First-principles data

We ran r²SCAN on NbCu3Po4 (space group P-43m) and found that its K0 is 32 GPa.
When K6MnSb5S12 (space group C2) is calculated with r2SCAN+rVV10, the K0 is 20 GPa.
We ran r²SCAN on Au4Hg2Cd3 (space group I4/mmm) and found that its K0 is 78 GPa.
We ran r2SCAN+rVV10 on the scandium platinum tin telluride Sc2Pt2SnTe (space group P-4m2) and found that its K0 is 120 GPa.
When the gadolinium copper oxide GdCu2O4 (space group C2/c) is calculated with r²SCAN, the K0 is 172 GPa.
We ran r²SCAN on Mg3GeN (space group Pm-3m) and found that its K0 is 87 GPa.
We ran r²SCAN on intermetallic LaCoGa (space group C2/m) and found that its K0 is 61 GPa.
We ran r2SCAN+U on Li2Ni2Mo3O12 (space group C2/c) and found that its K0 is 60 GPa.
When Li4NBr (space group P4/mmm) is calculated with r²SCAN, the K0 is 45 GPa.
When Ni16Ge15Te (space group Pm) is calculated with r²SCAN, the K0 is 139 GPa.
We ran r²SCAN on NdAgTi2O6 (space group Pmc21) and found that its K0 is 166 GPa.
We ran r²SCAN on the mercury aluminum fluoride HgAl2F6 (space group Fd-3m) and found that its K0 is 93 GPa.
We ran r²SCAN on the osmium titanium germanide Os2TiGe (space group Fm-3m) and found that its K0 is 279 GPa.
We ran r2SCAN+U on the sodium nickel molybdenum oxide Na2Ni2Mo3O12 (space group C2/c) and found that its K0 is 54 GPa.
When gamma-Co2Zn11 is calculated with r²SCAN, the K0 is 115 GPa.
When PbO2 (lead dioxide) (space group Pbca) is calculated with r²SCAN, the K0 is 105 GPa. Experimentally, PbO2 (rutile type, P42/mnm) has a bulk modulus of 175 GPa.